First-principles data

adsorbed O₂ on Rh(111) with preadsorbed Cl at 6.0 atoms/nm², 1.01 nm² cell / rev-vdW-DF2 / shortest bond from adsorbate O to surface Rh: 1.95 Å / O-O bond length within the adsorbate: 1.37 Å